Calculated properties

InSe, doped with 10^17.45 cm⁻³ Cd, grown at 650 °C with anion share 0.77 / VASP (PBEsol with hybrid band edges) / log₁₀(p/cm⁻³): 0.9330 / log₁₀ of the charge carried by compensating defects in e per cm³: 17.87 / common logarithm of the solubility per cubic centimeter: 18.45 / supersaturation of the dopant: -0.288 eV
ZnSe alloyed with 48% ZnS, co-doped with 10^17.55 cm⁻³ Li and 10^16 cm⁻³ Cl and grown at 720 °C with an anion share of 1 / VASP (PBEsol) / log₁₀(p/cm⁻³): 17.31 / common logarithm of the solubility per cubic centimeter: 20.05 / supersaturation of the dopant: -0.173 eV
nitrogen-doped ZnTe containing 40 mol% ZnSe, with a dopant concentration of 10^19.5 cm⁻³, after growth in 10^−1 bar of hydrogen at 500 °C and anion share 0 followed by annealing at 450 °C / VASP (PBEsol with hybrid band edges) / log₁₀(p/cm⁻³): 18.18 / common logarithm of the solubility per cubic centimeter: 17.97 / supersaturation of the dopant: 0.235 eV
4H-SiC, doped with 10^17.65 cm⁻³ Al, grown at 1400 °C with anion share 1 and 10^−1 bar of hydrogen, annealed at 1400 °C / VASP (PBEsol with hybrid band edges) (remark: hydrogen from H2 or its compound with the anion, whichever gives it the lower chemical potential) / log₁₀(p/cm⁻³): 15.66 / log₁₀ of the charge carried by compensating defects in e per cm³: 12.31 / supersaturation of the dopant: -0.854 eV